DFT results

At the HSE06@PBE level, a (0 1 0)-oriented surface of ordered Sn0.5Ge0.5S [Cm, #8] (3.9 Å thick) shows an electron affinity of 3.59 eV. At the DFT (LDA) level, Cl substituting for S (next to 3 Ta) in TaWS4 [P-6m2] (25% Cl) (remark: doubtful: the average over energy may be far from the value at the Fermi level itself, and can even change the other way) shows a density of states within about 0.4 eV of the Fermi level of 0.030 states/eV per atom.